MgZn₄S₅, (112̄0) slab, about 8 Å thick (on the ordered crystal's own axes) | HSE06@PBE | ionization potential: 7.0 eV
(112̄0)-oriented HgCdSTe surface (space group R3m, No. 160), 4.4 Å film | GGA-PBEsol | ionization potential: 5.4 eV
(010)-oriented CdSbS₂Br surface (space group C2/m, No. 12), 3.9 Å film | GGA-PBEsol | ionization potential: 6.3 eV
(110)-oriented zinc-blende CdS surface, 8.2 Å film | HSE | ionization potential: 6.6 eV [experiment: CdS (phase not stated): ionisation energy = 6.7 eV (single crystal, (110) face, 1x1 surface)]
(010)-oriented Ge₂N₂O surface (space group Cmc2₁, No. 36), 11.7 Å film | HSE06@PBE | ionization potential: 7.5 eV
(110)-oriented CsKF₂ surface (space group P4/mmm, No. 123), 5.8 Å film | GGA-PBE | ionization potential: 5.2 eV
epsilon-InSe, free-standing 2D crystal, 1 layer | PBE+D3(BJ) | ionization potential: 6.0 eV
MgCdTe2 (space group R3m), (11-20) surface, 9.2 Å film | r²SCAN | ionization potential: 5.9 eV
(010)-oriented monoclinic Cu₂GeS₃ surface (space group Cc, No. 9), 5.7 Å film | B3LYP | ionization potential: 6.0 eV
MgZnO₂, (110) slab, about 8 Å thick ({100} on the underlying cubic axes), with Be for the outermost Zn | GGA-PBEsol | ionization potential: 5.6 eV
(010)-oriented Ga₂AlN₃ surface (space group Imm2, No. 44), 14.3 Å film | r²SCAN | ionization potential: 6.1 eV
(010)-oriented Ga₃AlN₂P₂ surface (space group Cm, No. 8), 8.8 Å film | GGA-PBEsol | ionization potential: 5.4 eV